- GeSb2O7 [C2/c]: the study of doping limits (r2SCAN, against HSE06's band edges) p-type dopability limit above the valence band edge 2.49 eV, n-type doping limit below the CBM -0.80 eV
- GaAlTe3 [Cc]: the study of doping limits (r2SCAN+rVV10, against HSE06's band edges) p-type dopability limit above the valence band edge -0.17 eV, n-type doping limit below the CBM 0.33 eV, minimum of the electron and hole doping limits -0.17 eV
- Be3MoN4 [Pmn21]: the study of doping limits (r2SCAN, against HSE06's band edges) p-type dopability limit above the valence band edge 1.22 eV, n-type doping limit below the CBM 0.03 eV, larger of the n-type and p-type doping limits 1.22 eV
- AgMg6ScS8 [Fm-3m]: the study of doping limits (r2SCAN, against HSE06's band edges) p-type dopability limit above the valence band edge 1.10 eV, n-type doping limit below the CBM 1.89 eV, minimum of the electron and hole doping limits 1.10 eV
- Ga4TeSe3 [P3m1]: the study of doping limits (r2SCAN+rVV10, against HSE06's band edges) p-type dopability limit above the valence band edge -0.76 eV
- Rb2NiTe2 [C2/m]: the study of doping limits (r2SCAN+rVV10, against HSE06's band edges) p-type dopability limit above the valence band edge -0.89 eV, n-type doping limit below the CBM 0.53 eV
- Al7Sb3Te7 [R3]: the study of doping limits (r2SCAN+rVV10, against HSE06's band edges) p-type dopability limit above the valence band edge 0.88 eV
- LuIn3O6 [P-3]: the study of doping limits (r2SCAN, against HSE06's band edges) p-type dopability limit above the valence band edge 0.95 eV
- Lu7BiO12 [C2/c]: the study of doping limits (r2SCAN, against HSE06's band edges) p-type dopability limit above the valence band edge 0.21 eV, n-type doping limit below the CBM 1.84 eV
- chalcopyrite CuBTe2: the study of doping limits (r2SCAN+rVV10, against HSE06's band edges) p-type dopability limit above the valence band edge -1.02 eV, n-type doping limit below the CBM 1.50 eV
- RbAc6P5Te2 [R-3m]: the study of doping limits (r2SCAN, against HSE06's band edges) p-type dopability limit above the valence band edge 0.65 eV, n-type doping limit below the CBM -1.49 eV
- HgZnBeTe3 [Imm2]: the study of doping limits (r2SCAN+rVV10, against HSE06's band edges) p-type dopability limit above the valence band edge -0.70 eV, n-type doping limit below the CBM 0.80 eV
- MgZn5O6 [C2]: the study of doping limits (r2SCAN, against HSE06's band edges) p-type dopability limit above the valence band edge 0.15 eV, n-type doping limit below the CBM -1.75 eV
- zinc-blende GaN: the study of doping limits (r2SCAN, against HSE06's band edges) p-type dopability limit above the valence band edge 0.10 eV, n-type doping limit below the CBM -1.52 eV
- PtGeS [Pca21]: the study of doping limits (r2SCAN, against HSE06's band edges) p-type dopability limit above the valence band edge -0.39 eV, n-type doping limit below the CBM -0.81 eV
- KLa2AgTe4 [P21/c]: the study of doping limits (r2SCAN, against HSE06's band edges) p-type dopability limit above the valence band edge 0.82 eV, n-type doping limit below the CBM 0.70 eV, minimum of the electron and hole doping limits 0.70 eV